First-principles data

When the complex formed by a H interstitial and a C-for-O substitution in ferroelectric orthorhombic hafnium dioxide (charge 0, spin 1/2, on the O site with 3 Hf at a mean 2.10 Å, about C1 symmetry, nucleus: Hf with 6 O at 2.04 to 2.22 Å, 1 C at 2.29 Å and 1 H at 2.47 Å, 2.29 Å from the atom with the most spin) is calculated with DD-PBE0 on HSE06 geometries (remark: this charge is never the stable one; the electron may be partly the host's own; the isotropic part lacks core polarization), the isotropic ¹⁷⁷Hf hyperfine coupling a is 113 MHz and the axial ¹⁷⁷Hf hyperfine coupling b (A∥ = a + 2b) is 14.7 MHz.